r²SCAN run on GaI5Rb4(100) surface (I4), slab thickness = 11.2 Å finished: electron affinity = 1.49 eV